DFT results

Within DFT (PBE), the (1 0 0) orthorhombic ordered Zr0.5Ti0.5Si surface (space group Pmn21, No. 31) (7.4 Å film) is found to have a WF of 3.7 eV.

Within DFT (PBEsol), N_C in cubic Ge5C3 (space group P-43m, No. 215) (8.33% N) is found to have a cell parameter a of 4.867 Å, a mean dopant–neighbour distance over the 4 closest atoms of 2.089 Å and a per-atom volume change ΔV/V0 of -0.116 %.

Within r2SCAN meta-GGA, a film, in (11-20) orientation, of vanadium monoselenide (about 7 Å thick) (remark: not the ground state) is found to have a magnetic moment of 1.4 Bohr magnetons per atom.

the (0 1 0) orthorhombic ordered Zr1.5Ti0.5N surface (space group Amm2, No. 38) (15.4 Å film) was studied in DFT (PBE), where its WF equals 3.4 eV.